SrCaGe2O6 [Pmma], 2 + 2 superlattice; MACE-MPA-0 (machine-learned potential); E_f: -2.34 eV atom⁻¹